Calculated properties

Crystal & System & Method & Remark & Result \\
\hline
adsorbate-free amorphous Al2O3 & ligand transfer O* + MoF6 → O-MoF5* + F*, which hands F to a top Al atom (originally bonded to 3 O), in-plane supercell area: 1.11 nm2 & RPBE//r2SCAN+rVV10 & not checked against measurements; a higher saddle may lie on the way; one patch of a glass that a learned potential made & energy of the TS referenced to the separated reactants -1.24 eV; reverse barrier 0.27 eV \\
α-cristobalite SiO2 cut along the (101) plane and hydroxylated to 4.9 Q³ Si–OH groups per nm² & etch step (*O)3Si(CH3) + HF(g) + H2O(g) → (*O)3SiF + CH4(g) + H2O(g) (HF replacing CH3, with H2O as the proton's relay), lateral cell size: 1.63 nm² & r2SCAN+rVV10 & - & E_HOMO (slab, before reaction, vs. vacuum) -7.98 eV; LUMO level of the slab before the etch step (E_vac = 0) -1.35 eV \\